Calculated properties

La7Co2Ag2 [Cmmm] by r2SCAN meta-GGA → net magnetic moment 0.00 μB/atom
cesium bismuth protactinium selenide Cs3Bi3PaSe8 [R-3m] by r²SCAN+rVV10 → net magnetic moment 0.00 μB/atom
Co-Pd-Cu compound CoPd6Cu3 [P21/m] by r2SCAN meta-GGA → net magnetic moment 0.00 μB/atom
potassium silver nickel fluoride KAgNi2F6 [P4/mmm] by r²SCAN+U → net magnetic moment 0.00 μB/atom
CuCo2Fe3(PO4)6 [R3] by r²SCAN+U → net magnetic moment 0.08 μB/atom
Y2CuGe2O8 [Cm] by r²SCAN+U → net magnetic moment 0.00 μB/atom
Ti-V-Au compound TiVAu [P4/nmm] by r2SCAN meta-GGA → net magnetic moment 0.00 μB/atom
CK3MnO7P [P21/m] by r²SCAN+U → net magnetic moment 0.00 μB/atom